WC gives MgAl2Si2 (P-3m1) a density of states within about 0.2 eV of the Fermi level of 0.186 states/eV per atom.

rVV10 gives β-AuSe (ε = +1.5% along [001], all other strain components zero) a density of states within about 0.2 eV of the Fermi level of 0.127 states/eV per atom, an energy relative to the unstrained cell of 0.952 meV/atom and a uniaxial stress, positive in tension of 0.828 GPa.